First-principles data

With r2SCAN+rVV10, we obtain for the band of the in-plane vibration of H bonded to three Mo (the 2nd highest in wavenumber of 3 such; 3 modes per cell) at the reacting site after the step SiH2* → SiH* + H* (earlier: SiH4 dissociates at its bond to H, then the fragment gives H to the face) on pristine Mo(110) slab (supercell cross-section 1.1 nm²) (remark: not checked against measurements; the product may have lower forms) an infrared intensity (per cell, field normal to the surface) of 0.1 km/mol.

With GGA-PBEsol, we obtain for the band of the symmetric Hf-O stretch of OH bonded to two Hf (mixed with the symmetric Hf-O stretch of O bonded to two Hf; 3 modes per cell) at the reacting site before the step (O)2HfCl2* + H2O → (O)2HfCl(OH)* + HCl (earlier: HfCl4 binds at O-H and loses Cl as HCl, then the grafted group loses Cl as HCl to another O-H) on hydroxylated m-HfO₂(1̄11) surface (OH coverage: 2.3 nm⁻² terminal, 2.3 nm⁻² bridging) (supercell cross-section 1.3 nm²) (remark: not checked against measurements; less sure, as it couples to atoms that were held) an infrared intensity (per cell, field normal to the surface) of 28 km/mol.

With rev-vdW-DF2, we obtain for the reaction of adsorbed Ir(CH₂CHCH₂)(CO)₃ with adsorbed O to give adsorbed Ir(CH₂CHCH₂)(CO)₂ and adsorbed CO₂ on Ir(211) pre-covered with 7.7 O atoms per nm² (cell cross-section 1.82 nm^2) (remark: this method missed its lab check on clean surfaces' barriers; the barrier may be too high, as the path starts above the reactants' lowest state; a lower path, on which other bonds change too, may exist; the clean surface's cell may differ in width) an energy of the transition state less that on the clean surface, both relative to the gas of 3.36 eV.

Calculations on the reaction O-H* + NiCp2 → O-Ni(C5H5)* + CpH (first ligand exchange) on hydroxyl-covered α-Al₂O₃(0001) surface bearing 15.3 bridging OH groups nm⁻² (periodic surface cell, 1.37 nm²) with r2SCAN+rVV10 yield a length of the new Ni-O bond in the product of 2.02 Å.

Calculations on a C atom (in C2H8NSi; bonded to 2 H, N and C) of the adsorbed product of the step O-SiH2(NEt2)* → O-SiH2(NHEt)* + CH2=CH2 (earlier: SiH2(NEt2)2 binds at O-H and loses NEt2 as HNEt2) on amorphous SiO2 with 4.1 OH per nm² (coverage 0.69 per nm²) with PBEsol ΔSCF on r2SCAN+rVV10 geometries (remark: its lab check passed, but had no case like this; one small patch, and a learned potential made the glass; the surface is metastable, as it has a lower form; the product may have lower forms) yield a core-level C 1s binding energy (from the vacuum level of the adsorbate-free surface, calibrated to one measured line) of 291.51 eV.

Calculations on a free-standing 2.98 nm thick (10-10) film of hexagonal cobalt (P6₃/mmc, hexagonal) (28 atomic layers, Co termination top and bottom, bulk-truncated d_12 = 0.71 Å) with r2SCAN on rescaled PBEsol geometries (remark: a lower magnetic state may have been missed) yield a largest atomic magnetic moment of 1.96 μB, a lowest atomic magnetic moment (negative if opposed to the largest) of 1.80 μB and a net sum of the atomic magnetic moments (per 28-atom cell) of 50.88 μB.

Calculations on near-interface V_N, SiO₂ on the polar faces of Al₀.₂₅Ga₀.₇₅N (5.8 Å inside Al₀.₂₅Ga₀.₇₅N from its N-polar (0001̄) interface with SiO₂ (interface 2), bonded to 2 Al and 2 Ga) with HSE06 hybrid DFT (remark: one site in one model; shallow levels aren't counted; includes a wider rearrangement of the stack) yield a stable charge with the Fermi level at the VBM of Al0.25Ga0.75N of 3 e and a stable charge with the Fermi level at the CBM of Al0.25Ga0.75N of -1 e.

Calculations on Ga on Zr's site next to interstitial F in monoclinic ZrO2 (P21/c) (charge -1, spin 1/2, about C1 symmetry, nucleus: O with 1 O at 2.07 Å and 3 Zr at 2.09 to 2.17 Å, 2.07 Å from the atom with the most spin) with HSE06 hybrid DFT (remark: this charge is never the stable one) yield a principal ¹⁷O hyperfine value (smallest in size) of 4.96 MHz, a principal ¹⁷O hyperfine value (middle in size) of 5.41 MHz, a principal ¹⁷O hyperfine value (largest in size) of -172 MHz and a core-polarization part of the isotropic ¹⁷O hyperfine coupling of 51.2 MHz.

Calculations on Ni(dmap)2 adsorbed on Ni/Si-terminated NiSi(111) precovered with 5.2 Cl per nm² (1.54 nm² cell, dmap: 1-dimethylamino-2-propoxide) with RPBE//rev-vdW-DF2 (remark: the same calculation in rev-vdW-DF2 missed its lab check on clean surfaces; the layer rearranges into a higher form than its reference, and a lower one may exist; the search may have missed a lower arrangement of the layer) yield an adsorption energy (negative if bound) of 0.37 eV.

With LAK on r2SCAN geometries, we obtain for an O atom (neighbours Ga at 1.82 Å (which has 4 O), Ga at 1.88 Å (4 O), In at 2.23 Å (6 O); 1.76 Å from the defect) at an O vacancy (charge +2; the missing O was bonded to 1 In and 2 Ga; nearest metals Ga at 1.9 Å, Ga at 2.3 Å, In at 2.5 Å, In at 3.0 Å and Ga at 3.2 Å) in amorphous In-Ga-Zn oxide (In:Ga:Zn = 2:3:1) (remark: such values missed their lab check; a learned potential made the glass) a quadrupole coupling C_Q of ¹⁷O of 5.12 MHz and a field-gradient asymmetry η of 0.49.

With HSE06 at r2SCAN's lattice, we obtain for Ge at the Al position neighboring a native N interstitial in aluminum nitride (charge +1, Cs symmetry, local vibrational mode: the only one, mainly a stretch of N-N) a harmonic wavenumber of 1353 cm-1.

With r2SCAN meta-GGA, we obtain for an O atom (bonded to 3 Ga; 2.64 Å from the defect) at interstitial H (charge -1; as H on metal; nearest metals Ga at 1.5 Å, Zn at 2.1 Å, Ga at 2.7 Å, Zn at 2.9 Å and Ga at 3.1 Å) in a-Ga-Zn-O (cation ratio Ga:Zn = 1:1) (remark: such values missed their lab check; a learned potential made the glass; usually not the lowest form at this charge; includes a lasting rearrangement of the glass) a quadrupole coupling C_Q of ¹⁷O of 5.04 MHz and a field-gradient asymmetry η of 0.50.

Calculations on substitutional Hf at a top-layer Si site of the Si/Ti-terminated TiSi(210) surface (axes b < c < a) with RPBE on rescaled rev-vdW-DF2 geometries (remark: the same calculation in rev-vdW-DF2 missed its lab check on pure metals) yield a substitution energy (Hf taken from solid Hf, Si returned to solid Si) of 2.66 eV and a segregation energy (from the like site 5.0 Å deep, negative if this site is favored) of -0.78 eV.

Calculations on subsurface interstitial F under the Si-terminated PtSi(011) surface (axes b < a < c, 1.3 F atoms/nm², most stable site 2.37 to 4.73 Å deep) with RPBE on rescaled rev-vdW-DF2 geometries (remark: the same calculation in rev-vdW-DF2 missed its lab check on pure metals) yield an absorption energy (F taken from gaseous HF minus ½ H2, negative if exothermic) of 2.37 eV and an energy relative to F on the surface of 4.02 eV.

With r2SCAN meta-GGA, we obtain for an In atom (bonded to 5 O; 2.20 Å from the defect) at an O vacancy (charge +2; the missing O was bonded to 2 In and 2 Zn; nearest metals In at 2.2 Å, Zn at 2.2 Å, In at 2.4 Å, Zn at 2.5 Å and Zn at 3.2 Å) in amorphous In-Zn oxide (In:Zn = 1:5) (remark: such values missed their lab check, which had only other elements; a learned potential made the glass; the structure isn't a minimum in HSE06; the sign means little, as η is near 1) a quadrupole coupling C_Q of ¹¹⁵In of -218 MHz and a field-gradient asymmetry η of 0.91.

With r2SCAN meta-GGA, we obtain for a Ga atom (bonded to 4 O; 2.65 Å from the defect) at interstitial H (charge -1; as H on metal; nearest metals Zn at 1.6 Å, Ga at 2.2 Å, Ga at 2.6 Å, Ga at 3.0 Å and Zn at 3.1 Å) in a-InGaZnO (In:Ga:Zn = 1:1:4) (remark: such values missed their lab check; a learned potential made the glass; usually not the lowest form at this charge; includes a lasting rearrangement of the glass) a quadrupole coupling C_Q of ⁷¹Ga of -27.0 MHz and a field-gradient asymmetry η of 0.20.